We ran DFT-PBEsol on the Ca_Y defect in Sr3YRhO6 (R-3c, rhombohedral) (1/4 substitution) and found that its total magnetization of the cell is 0.955 μ_B and its largest local spin magnetic moment μ_spin is 0.185 μ_B.

When the He_i^{0} defect in Rb2ReCl6 (Fm-3m, cubic) (periodic cell with 36 atoms) is calculated with DFT (r2SCAN) (remark: not the ground state), the total magnetization of the cell is 12 μ_B and the largest local spin magnetic moment μ_spin is 2.065 μ_B.

When the Ag_Cd defect in Mg4CdZnS6 (P2/m, monoclinic) (1/4 substitution) is calculated with DFT (LDA) (remark: doubtful), the total magnetization of the cell is 0.003 μ_B and the largest local spin magnetic moment μ_spin is 0.000 μ_B.

When the Fe_Ti defect in MgLu2TiO6 (P21/c, monoclinic) (1/4 substitution) is calculated with DFT (r2SCAN) (remark: doubtful), the total magnetization of the cell is 4 μ_B and the largest local spin magnetic moment μ_spin is 3.249 μ_B.

When Ti substituting for Bi in BaCuBiTe3 (P-1) (1 in 6) is calculated with DFT-PBEsol, the total magnetization of the cell is 1 μ_B and the largest local spin magnetic moment μ_spin is 0.838 μ_B.

When a neutral H vacancy (site 2 of 2) in HfSeH2 (R3m) (32-atom cell) is calculated with DFT (LDA) (remark: doubtful), the total magnetization of the cell is 0.079 μ_B and the largest local spin magnetic moment μ_spin is 0.015 μ_B.

We ran DFT (LDA) on the Y_Zr defect in ZrRuI6 (P31m, trigonal) (1/6 substitution) and found that its total magnetization of the cell is 1 μ_B and its largest local spin magnetic moment μ_spin is 0.207 μ_B.

When the K_Fr^{0} defect in Fr2KRuF6 (Fm-3m, cubic) (periodic cell with 30 atoms) is calculated with HISS, the total magnetization of the cell is 3 μ_B and the largest local spin magnetic moment μ_spin is 0.755 μ_B.

We ran r²SCAN+D3(BJ) on the v_B^{0} defect (site 1 of 3) in Sr2H3B5O11 (C2, monoclinic) (periodic cell with 42 atoms) and found that its total magnetization of the cell is 3 μ_B and its largest local spin magnetic moment μ_spin is 0.566 μ_B.

We ran DFT (r2SCAN) on the Ti_In defect in chalcopyrite AgInSe2 (I-42d, tetragonal) (1/8 substitution) and found that its total magnetization of the cell is 0.922 μ_B and its largest local spin magnetic moment μ_spin is 0.795 μ_B.

We ran AM05 on Au substituting for Mg (5-fold site) in Mg3BN3 (P4/mmm) (1 in 24) (remark: doubtful) and found that its total magnetization of the cell is 0.000 μ_B and its largest local spin magnetic moment μ_spin is 0.000 μ_B.

When the Cr_Nb defect in tetragonal KNbO3 (doped with 25% chromium) is calculated with DFT (r2SCAN), the total magnetization of the cell is 1 μ_B and the largest local spin magnetic moment μ_spin is 1.069 μ_B.